First-principles data

r2SCAN meta-GGA gives perovskite-type GdRh3B a formation enthalpy of -0.8 eV per atom.
r2SCAN meta-GGA predicts that La6Zn2C (space group P21/c) has a formation enthalpy of -0.2 eV per atom.